1. OH/NH-terminated β-Si3N4(0001) (6.0 OH nm⁻², 6.0 NH nm⁻²), reaction O-H* + HfCl4 → O-HfCl3* + HCl (first ligand exchange), surface cell area 1.50 nm²: r2SCAN+rVV10 (remark: this method missed its lab check on barriers; a lower path may exist) energy barrier measured from the adsorbed state 1.13 eV, ETS relative to separated reactants 0.10 eV, ΔE‡_rev (referenced to an intermediate) 0.61 eV, overall reaction barrier, maximum energy rise from any state to a subsequent state, including product desorption 1.30 eV
2. H-passivated Si(100)-2×1 with each dimer atom bonded to one H, reaction Si-H* + Si3H8 → Si-SiH(SiH3)2* + H2, 1.18 nm² surface unit cell: HSE06-D3(BJ)//r2SCAN+rVV10 (remark: r2SCAN+rVV10 missed its lab check on barriers) reaction barrier from the adsorbed state 2.26 eV, ETS relative to the separated reactants 1.59 eV
3. α-cristobalite SiO2(101) with single silanols (one OH per surface Si) at 4.9 per nm², reaction O-SiMe3* + SiCl4 → O-SiCl3* + SiMe3Cl (inhibitor's displacement; following O-H* + SiMe3(NMe2) → O-SiMe3* + HNMe2; the grafted Si is bonded to one O of the surface), surface cell area 1.63 nm²: HSE06-D3(BJ)//r2SCAN+rVV10 (remark: not checked against measurements) energy barrier measured from the adsorbed state 2.93 eV, ETS relative to separated reactants 2.40 eV, activation energy of the reverse reaction starting from the adsorbed products 3.13 eV, overall reaction barrier, maximum energy rise from any state to a subsequent state, including product desorption 2.93 eV
4. porous low-k organosilicate glass (SiCOH) with two methyl groups per three Si atoms (simulated as Si27C18O45H54), reaction Si-CH3 + H2O → Si-OH + CH4 of one molecule with one Si-CH3 bond, for the bond with the lowest-lying transition state identified: rev-vdW-DF2 on r2SCAN+rVV10 geometries (remark: barely checked against measurements; the glass is a bond-switching model; probably about 0.2 eV too low, to judge by coupled cluster on molecules) barrier height from the molecule's lowest-energy configuration adjacent to the bond 1.83 eV
5. clean Si(001) 2×1, reaction GeH4(g) → GeH3* + H* (dissociative adsorption) at the two atoms of one dimer (bare Ge and bare Ge), surface cell area 2.36 nm²: rev-vdW-DF2//r2SCAN+rVV10 (remark: r2SCAN+rVV10 missed its lab check on barriers) energy barrier measured from the adsorbed state 0.66 eV, ETS relative to separated reactants 0.27 eV, reverse activation energy 1.73 eV, overall energy barrier (largest rise from any state to a later one) 0.66 eV
6. H-passivated Ge(100)-(2×1), each dimer atom bonded to one H, reaction Ge-H* + MoO2Cl2 → Ge-MoO2Cl* + HCl (ligand exchange on a hydrogen-ended surface), surface cell area 1.28 nm²: RPBE//r2SCAN+rVV10 (remark: not checked against measurements) energy barrier measured from the adsorbed state 1.28 eV, ETS relative to separated reactants 1.67 eV, activation energy of the reverse reaction starting from the adsorbed products 0.65 eV, overall reaction barrier, maximum energy rise from any state to a subsequent state, including product desorption 1.67 eV
7. amorphous HfO2 surface bearing 6.7 OH groups per nm², reaction O-H* + HfCp(OMe)3 → O-Hf(OMe)3* + CpH (HfCp(OMe)3 = (cyclopentadienyl)trimethoxohafnium), 1.19 nm² surface unit cell: optB88-vdW//r2SCAN+rVV10 (remark: r2SCAN+rVV10 missed its lab check on barriers; one patch of a glass that a learned potential made) reaction barrier from the adsorbed state 1.03 eV, ETS relative to the separated reactants -1.64 eV
8. clean TiN(100), reaction C2H3O2* + H2O → AcOH + OH* at a full inhibitor layer of acetic acid (bound by AcOH → C2H3O2* + ½ H2; 5.6 per nm²), 1.78 nm² surface unit cell: RPBE//r2SCAN+rVV10 (remark: r2SCAN+rVV10 missed its lab check on layers' densities and losses; a higher saddle may lie on the way; the saddle may be that of another motion; the top comes before the co-reactant splits) reaction barrier from the adsorbed state 1.42 eV, ETS relative to the separated reactants 1.31 eV